[PBEsol] a single Au adatom at a close-packed step of Ta(110) (remark: the same calculation in r2SCAN+rVV10 missed its lab check on barriers; a lower route may have been missed): Ea for step descent by hopping (initial state at the upper step edge) = 0.439 eV